First-principles data

elementary step Al(CH₃)₃Cl* + * → Al(CH₃)₂Cl* + CH₃* on Ru(0001) | optB88-vdW//rev-vdW-DF2 (remark: the same calculation in rev-vdW-DF2 missed its lab check; a bond is so stretched that an adsorbate may be little more than its pieces; the path may not begin at the reactant's pose; only an estimate, as no saddle converged; further bonds break past the saddle) | activation energy from the adsorbed reactant: 1.23 eV